DFT-r2SCAN predicts that ordered Hf₁.₅Zr₀.₅PbC (P3m1) has a magnetic moment of 0.00 μB per atom.
DFT-r2SCAN predicts that LuMgIn (P6̄2m) has a phonon-limited resistivity at 300 K along the most conductive direction (r2SCAN) of 15.72 μΩ·cm, a ρ_max/ρ_min over crystal directions in r2SCAN of 1.91, a r2SCAN electron-phonon resistivity at 77 K in the Ziman approximation of 4.55 μΩ·cm, a temperature coefficient of resistivity (TCR) due to electron-phonon scattering at 300 K, calculated with r2SCAN of 0.349 % per K, a r2SCAN Drude scattering time τ at 300 K of 40.8 fs and a r2SCAN plasma frequency of 2.28 eV.